(111) face of bare iridium, ordered monolayer of the phosphonic acid C2H7O3P (R-PO(OH)2 → RPO3H* + ½ H2, R = ethyl), grafting density 4.49 molecules/nm², 2 per simulation cell by optB88-vdW on rev-vdW-DF2 geometries (remark: this kind of calculation missed its lab check; such changes were mostly too negative; noisy by about 0.05 eV) → change in work function on coating -2.38 eV
subsurface S_i in Pd(100), areal sulfur concentration 1.6 nm⁻², lowest-energy configuration with the atom in the first 2.15 Å below the surface by r2SCAN+rVV10 on rescaled rev-vdW-DF2 geometries (remark: the same calculation in rev-vdW-DF2 missed its lab check on pure metals; a host atom moved far off its site) → absorption energy (S taken from gaseous H2S minus H2, negative if exothermic) -0.37 eV, energy relative to S on the surface 2.28 eV
ligand redistribution NiCl₂(g) + Zn(C₂H₅)₂(g) → Ni(C₂H₅)Cl(g) + Zn(C₂H₅)Cl(g) by collision-limit rate theory on ωB97M-V//ωB97X-D3(BJ) (remark: not checked against measurements; no saddle was found, and the real rate may be far lower; one step's saddle wasn't found in DFT; needs a change of spin, so may be far slower; the pair may be trapped as a complex) → log10 of an upper bound on the rate constant in cm³ molecule⁻¹ s⁻¹ (100 °C, singlet path, high-pressure limit) -9.6, log10 of an upper bound on the rate constant in cm³ molecule⁻¹ s⁻¹ (200 °C, singlet path, high-pressure limit) -9.5, log10 of an upper bound on the rate constant in cm³ molecule⁻¹ s⁻¹ (300 °C, singlet path, high-pressure limit) -9.5, log10 of an upper bound on the rate constant in cm³ molecule⁻¹ s⁻¹ (400 °C, singlet path, high-pressure limit) -9.5
monoclinic HfO₂ (space group P2₁/c), complex formed by Hf-site Y and the O vacancy (Y(Hf)–V(O)), on O bonded to 3 Hf at 2.08 Å on average, magnetization 0 μB per cell at charge -1 and 1 μB per cell at charge -2 by DFT (r2SCAN) (remark: the pair isn't bound at some charges; one charge would lose its carrier to a band; from an extrapolated curve; such values missed their lab check) → relaxation energy (charge -2, from the geometry of charge -1) 0.62 eV, Huang Rhys factor (charge -2, from the geometry of charge -1) 15
TaSi₂ (space group P6₂22), Ta-site Zr (Zr(Ta)), chemical potentials bounded by the elemental phases or spontaneous vacancy formation, competing compounds not considered by optB86b-vdW on r2SCAN geometries (remark: not checked against measurements) → solution energy (Ta-rich, Zr from bulk Zr) -0.27 eV, solution energy (Si-rich, Zr from bulk Zr) -1.63 eV
oxygen vacancy in amorphous In–Nb–O (In:Nb = 5:1) by DD-PBE0 (remark: a learned potential made the glass; leaves out levels buried in the valence band; some of its traps are shallow in r2SCAN, and may ionise in a larger cell) → standard deviation over sites of the filled Kohn-Sham defect level (charge 0) 0.36 eV
Ga₂O₃ (amorphous), Ga atom (bonded to 4 O; 2.73 Å from the defect) at interstitial H (charge -1; as a hydroxyl; nearest metals Ga at 2.4 Å, Ga at 2.5 Å, Ga at 2.7 Å, Ga at 2.7 Å and Ga at 2.8 Å) by HSE06 on r2SCAN geometries (remark: such values missed their lab check; a learned potential made the glass; metals trap two of the electrons) → quadrupole coupling C_Q of ⁷¹Ga 25.2 MHz
WSi₂ (space group I4/mmm), W-site Y (Y(W)) by PBEsol on r2SCAN geometries (remark: not checked against measurements; may not be converged with the cell's size) → solution energy (against bulk Y and bulk W) 2.54 eV
amorphous In-Zn oxide (In:Zn = 1:5), Zn atom (with a share of the trapped electrons; neighbours O at 2.01, 2.08 and 2.15 Å; nearest metal In at 2.61 Å; 5.16 Å from the defect) at interstitial H (charge -1; as a hydroxyl; nearest metals Zn at 2.3 Å, Zn at 2.5 Å, Zn at 2.5 Å, Zn at 2.5 Å and In at 2.8 Å) by HSE06 ΔSCF on r2SCAN geometries (remark: not checked against measurements; a learned potential made the glass; it may ionize in a larger cell; metals trap two of the electrons, and in HSE06 such forms are almost never as stable as charge +1; includes a lasting rearrangement of the glass; without the cell's charged background, about 0.2 eV higher per unit of positive charge) → core-level Zn 2p binding-energy shift (relative to its element's mean in the defect-free film) 0.09 eV
wurtzite GaN (space group P6₃mc), complex formed by Ga-site B and the Ga self-interstitial (B(Ga)–Gaᵢ), charge 0, spin 1/2, about Cs symmetry, nucleus: N with 4 Ga at 1.91 to 1.98 Å, 2.66 Å from the atom with the most spin, mean of 2 alike by hybrid DFT (HSE06) → isotropic ¹⁴N hyperfine coupling a 3.26 MHz, axial ¹⁴N hyperfine coupling b (A∥ = a + 2b) 0.57 MHz, quadrupole coupling eQVzz/h of ¹⁴N -0.97 MHz, field-gradient asymmetry η 0.55, net spin on the atom (in its Voronoi cell) 0.010 electrons, net s spin on the atom (in its PAW sphere) 0.001 electrons
bare (100)-oriented TiN surface, ordered monolayer of the thiol C11H22S (R-SH → RS* + ½ H2, R = undec-10-enyl) by BEEF-vdW on rev-vdW-DF2 geometries (remark: this kind of calculation missed its lab check) → packing density with the lowest energy per molecule (out of 3.2, 3.74 and 4.48) 3.20 molecules/nm²
diamond-cubic Ge (space group Fd-3m), C on Ge's site next to a vacancy of Ge, at the measured lattice, charge -2, spin 1, about Cs symmetry, nucleus: Ge with 4 Ge at 2.46 to 2.52 Å, 4.87 Å from the atom with the most spin, mean of 2 alike by PBEsol on HSE06 geometries → net spin on the atom (in its Voronoi cell) 0.060 electrons
alpha-Al₂O₃ (space group R-3c), complex formed by O-site Cl and Al-site Zr (Cl(O)–Zr(Al)), charge +1, spin 1/2, about C1 symmetry, nucleus: Al with 6 O at 1.84 to 2.00 Å, 3.46 Å from the atom with the most spin by hybrid DFT (HSE06) (remark: the isotropic part lacks core polarization) → isotropic ²⁷Al hyperfine coupling a 21.8 MHz, axial ²⁷Al hyperfine coupling b (A∥ = a + 2b) 1.38 MHz
amorphous indium gallium oxide with an atomic In:Ga ratio of 1:2, O atom (bonded to 1 In and 2 Ga; 3.35 Å from the defect) at interstitial H (charge +1; as a hydroxyl; nearest metals Ga at 2.4 Å, In at 2.8 Å, Ga at 2.8 Å, In at 3.0 Å and Ga at 3.1 Å) by DFT (r2SCAN) (remark: such values missed their lab check; a learned potential made the glass) → quadrupole coupling C_Q of ¹⁷O 5.12 MHz, field-gradient asymmetry η 0.41
interstitial O near the interface of Al2O3 on Al0.25Ga0.75N(0001), 3.8 Å into the amorphous Al2O3 from interface 1, the Ga face, (0001), of Al0.25Ga0.75N against Al2O3, bonded to 2 Al + 1 O at charge 0, bonded to 3 Al at charge -2 by DFT (r2SCAN) (remark: one site in one model; the same calculation in HSE06 missed its lab check) → effective correlation energy U (charge -1) 0.07 eV
N(CH₃)₂* → CH₃NCH₂* + H* on Si-terminated NbSi₂(10-12) with 13.7 Si/nm² preadsorbed, supercell area of 1.53 nm² by RPBE//rev-vdW-DF2 (remark: not checked against measurements; the surface itself rearranges; the layer rearranges into a higher form than its reference, and a lower one may exist; the layer rearranges into a lower form than its reference; the layer has a lower arrangement that the search missed) → reaction energy (each species adsorbed separately) 0.32 eV
amorphous Ga-Zn oxide (Ga:Zn = 1:5), Ga atom (bonded to 4 O; 3.16 Å from the defect) at an O vacancy (charge 0; the missing O was bonded to 1 Ga and 3 Zn; nearest metals Zn at 1.6 Å, Ga at 1.6 Å, Zn at 2.4 Å, Zn at 2.4 Å and Ga at 3.2 Å) by HSE06 on r2SCAN geometries (remark: such values missed their lab check; a learned potential made the glass) → quadrupole coupling C_Q of ⁷¹Ga 15.6 MHz
amorphous In-Ga-Zn oxide (In:Ga:Zn = 1:2:1), O atom (bonded to 2 In and 2 Zn at 2.00 to 2.30 Å), defect-free, quenched sample 6 by DFT (r2SCAN) (remark: such values missed their lab check; a learned potential made the glass) → quadrupole coupling C_Q of ¹⁷O 1.69 MHz, field-gradient asymmetry η 0.33
amorphous indium gallium oxide with an atomic In:Ga ratio of 2:1, O atom (neighbours Ga at 1.84 Å (which has 4 O), In at 2.19 Å (5 O), In at 2.44 Å (5 O), In at 2.44 Å (6 O); 2.33 Å from the defect) at an O vacancy (charge 0; the missing O was bonded to 2 In and 2 Ga; nearest metals Ga at 1.6 Å, In at 2.1 Å, Ga at 2.2 Å, In at 2.4 Å and Ga at 3.4 Å), convolved with a 1 eV broadening function, energies calibrated on the observed peak of ZnO by r2SCAN with half a core hole (remark: such values missed their lab check; a learned potential made the glass; the structure isn't a minimum in HSE06) → onset of the O K-edge absorption (where the cross-section reaches 0.25 Mb) 530.92 eV, centroid of the O K-edge absorption (over 528 to 548 eV) 538.32 eV, peak energy of the O K-edge absorption (1st of 3 peaks) 533.0 eV, peak energy of the O K-edge absorption (2nd of 3 peaks) 537.6 eV, peak energy of the O K-edge absorption (3rd of 3 peaks) 545.2 eV
reaction of Sn(CH₃)₄ with HCOOH to form Sn(HCOO)(CH₃)₃ and CH₄ in the gas phase by ωB97X-D3(BJ) → Sn-O distance (new bond in the first product) 2.06 Å, Sn-O Mayer bond order (new bond in the first product) 0.76, Hirshfeld charge on the Sn in the first product 0.60 e, H-C distance (new bond in the second product) 1.10 Å, H-C Mayer bond order (new bond in the second product) 1.00
MgF2(110), reaction Mg* + 2 F* + Zn(C2H5)2(g) → Mg vacancy + MgF(C2H5)(g) + ZnF(C2H5)(g) at a top Mg atom (originally bonded to 5 F), 1.58 nm² cell by rev-vdW-DF2//r2SCAN+rVV10 (remark: r2SCAN+rVV10 missed its lab check on which materials etch) → overall reaction energy per atom removed 6.26 eV
amorphous GeSe, reaction Ge-Se + H2 → Ge-H + H-Se of one molecule with one Ge-Se bond, at one 2.4 Å bond picked as typical, with the attacked Ge bonded to 2 Se and 2 Ge, and the leaving Se to 2 Ge at an angle of 96° to the bond by r2SCAN+rVV10 (remark: this method missed its lab check on reaction energies; a learned potential made the glass) → reaction energy (from the free gas and the empty glass, negative if favourable) 1.11 eV
hydrogen interstitial (H_i) in a-In-Ga-Zn-O with In:Ga:Zn = 3:2:1, 174-atom cell, configuration 3, Fermi energy at the conduction band edge, ½H₂ reference by DD-PBE0 (remark: a learned potential made the glass; not checked against measurements; includes a lasting rearrangement of the glass) → formation energy at the most stable site (charge -1, as a hydroxyl beside two trapped electrons) 0.16 eV
freestanding (-111)-oriented monoclinic HfO₂ (P21/c) thin film with a thickness of 6 cation layers, 2 H₂O on each face, 2 Al_Hf + 1 V_O per 44 Å² cell, dopants in the subsurface cation layer by r2SCAN+rVV10 (remark: not checked against measurements) → mean effective coordination number of Al 5.4, mean bond length of Al 1.893 Å, mean Bader charge of Al 2.52 e, shortest distance from Al to Al 3.21 Å, shortest distance from Al to O vacancy 2.36 Å, mean change in the bond vectors far from the dopants 0.06 Å
amorphous indium gallium oxide with an atomic In:Ga ratio of 1:1, O atom (neighbours Ga at 1.84 Å (which has 4 O), Ga at 1.86 Å (4 O), In at 2.16 Å (5 O); 3.61 Å from the defect) at an O vacancy (charge +2; the missing O was bonded to 1 In and 2 Ga; nearest metals Ga at 1.8 Å, In at 1.9 Å, Ga at 2.9 Å, Ga at 3.2 Å and In at 3.7 Å), convolved with a 1 eV broadening function, energies calibrated on the observed peak of ZnO by r2SCAN with half a core hole (remark: not checked against measurements; a learned potential made the glass) → peak cross-section of the O K-edge absorption (1st of 4 peaks) 1.26 Mb, peak cross-section of the O K-edge absorption (2nd of 4 peaks) 0.88 Mb, peak cross-section of the O K-edge absorption (3rd of 4 peaks) 0.85 Mb, peak cross-section of the O K-edge absorption (4th of 4 peaks) 0.52 Mb
amorphous gallium zinc oxide with an atomic Ga:Zn ratio of 1:1, Zn atom (neighbours O at 1.92, 2.09 and 2.11 Å; H at 1.71 Å; nearest metal Zn at 2.72 Å; 1.71 Å from the defect) at an O vacancy holding two H (charge 0; as two H on metals; the missing O was bonded to 1 Ga and 2 Zn; nearest metals Ga at 1.8 Å, Zn at 2.0 Å, Zn at 2.1 Å, Zn at 2.8 Å and Zn at 3.7 Å) by LAK on r2SCAN geometries (remark: such values missed their lab check; a learned potential made the glass; the sign means little, as η is near 1) → quadrupole coupling C_Q of ⁶⁷Zn -18.6 MHz, field-gradient asymmetry η 0.92
diffusion of O along the Rh(111)–β-Si₃N₄(0001) coincidence boundary, 25:3 coincidence cell, rotation angle 30°, Si₃N₄ strained by 2% and 2% by RPBE (remark: the same calculation in r2SCAN missed its lab check; an idealized interface; metastable, as the host can rebuild around the defect) → activation energy including any defect formation (along [-101]) 1.85 eV, activation energy including any defect formation (along [1-21]) 1.85 eV, activation energy in the easiest direction minus the bulk's 0.52 eV, activation energy in the easiest direction minus the bulk's, plus the segregation energy -2.11 eV
amorphous In-Ga-Zn oxide (In:Ga:Zn = 10:1:1), O atom (neighbours In at 2.11 Å (which has 5 O), In at 2.17 Å (5 O), In at 2.17 Å (6 O), In at 2.18 Å (6 O)), defect-free, quenched sample 6, 1 eV broadening, energy scale calibrated to ZnO's measured peak by r2SCAN with half a core hole (remark: such values missed their lab check; a learned potential made the glass) → onset of the O K-edge absorption (where the cross-section reaches 0.25 Mb) 531.85 eV, centroid of the O K-edge absorption (over 528 to 548 eV) 538.63 eV, peak energy of the O K-edge absorption (1st of 4 peaks) 533.9 eV, peak energy of the O K-edge absorption (2nd of 4 peaks) 537.6 eV, peak energy of the O K-edge absorption (3rd of 4 peaks) 540.0 eV, peak energy of the O K-edge absorption (4th of 4 peaks) 545.0 eV
Co (space group P63/mmc), cleavage through a sheet of Au on Co sites in the (0001) plane, 4.78 Au per nm² or 1 per 4 primitive cells of the plane, neutral cell, cut between atomic planes 1.98 Å apart by DFT (PBEsol) → largest atomic magnetic moment (at a rigid opening of 2.2 Å) 1.76 μB, largest atomic magnetic moment (rigidly separated, far apart) 1.76 μB
Ga dangling bond (back-bonds to two As and one O) near Al₂O₃ on In₀.₅Ga₀.₅As(001) with a cation-terminated surface, 0.5 Å into the In0.5Ga0.5As from interface 1, the upper cation-terminated (001) face of In0.5Ga0.5As against Al2O3, total charge 0, reaction: Ga-H + H2O → Ga-OH + H2 by r2SCAN+rVV10 + transition-state theory with a kT/h prefactor (remark: one path at one site in one model; not checked against measurements) → log10 of the zero-point-corrected forward rate per second (at 125 °C) -0.8, log10 of the zero-point-corrected forward rate per second (at 400 °C) 5.1
Mo2C (space group Pbcn), dissolved Ta, rich limits set by the pure elements or spontaneous vacancies, ignoring other compounds by PBEsol on r2SCAN geometries (remark: the same calculation in r2SCAN missed its lab check) → equilibrium activation energy of diffusion by Mo vacancies, from its most stable site (Mo-rich) 5.67 eV, equilibrium activation energy of diffusion by Mo vacancies, from its most stable site (C-rich) 5.36 eV
interstitial O near the SiO₂/Si₀.₇₅Ge₀.₂₅(001) interface, with the Si₀.₇₅Ge₀.₂₅ strained to Si, 1.8 Å from interface 1 inside Si₀.₇₅Ge₀.₂₅, charge-dependent bonding: 2 Si at 0, 2 Si at -2 by DFT (r2SCAN) (remark: one site in one model; one charge is only metastable; its rebonding leaves an atom further out short of a bond; the defect moves or rebonds away from this site; its depth differs with its charge; the same calculation in HSE06 missed its lab check) → transition level above valence band of Si0.75Ge0.25 (0/-1) 3.37 eV